Simulation summary

Ni2Pt3Co3 (No. 71) by EAM (force field) => atomic volume 12 Å³/atom
VBaF6 (No. 148) by DFT-r2SCAN => atomic volume 14 Å³/atom
CdZnMg2TeSe3 (No. 8) by PET-OMat-S (machine-learned potential) => atomic volume 28 Å³/atom
UAg2F8 (No. 139) by DFT-PBEsol => atomic volume 16 Å³/atom
Pd3Ni (I4/mmm) by PET-OMat-S (machine-learned potential) => atomic volume 14 Å³/atom
HgZn2Se3 (No. 1) by PET-OMat-S+D3(BJ) (machine-learned potential) => atomic volume 22 Å³/atom
ZrYAs (No. 139) by DFT-PBEsol => atomic volume 21 Å³/atom
Zn2WTi5 (No. 139) by PET-MAD-S 1.6 (machine-learned potential) => atomic volume 16 Å³/atom
Pt2AgTe3 (P-3m1) by MACE-MPA-0 (machine-learned potential) => atomic volume 25 Å³/atom
CuMgBa4Ge4O14 (No. 81) by MACE-MPA-0 (machine-learned potential) => atomic volume 17 Å³/atom
FeNbScSiGe (No. 8) by r2SCAN+rVV10 => atomic volume 15 Å³/atom
CuNiCa2 (No. 160) by MACE-MPA-0 (machine-learned potential) => atomic volume 26 Å³/atom